Calculated properties

paraelectric hexagonal YMnO3 by r2SCAN+U shifted to the HSE06 gap → calculated onset above band gap 0.22 eV, onset of direct absorption at 10 per μm 2.61 eV, direct absorption at 589 nm 0.00 per μm, efficiency of an ideal solar cell 0.5 μm thick by direct absorption 10.1 %
monoclinic UOI [C2/m] by r2SCAN+rVV10 shifted to the HSE06 gap → calculated onset above band gap 0.00 eV, onset of direct absorption at 10 per μm 2.34 eV, direct absorption at 589 nm 6.6 per μm, efficiency of an ideal solar cell 0.5 μm thick by direct absorption 22.1 %